Calculations on Li2SrSnTeSe3 (space group Cm, monoclinic) with r2SCAN+D3(BJ)-ATM (remark: doubtful: it includes the strain energy of another functional's geometry) yield a Li2SrSnSe4–Li2SrSnTe4 mixing energy (I-42m endmembers as reference) of 10.28 meV/atom.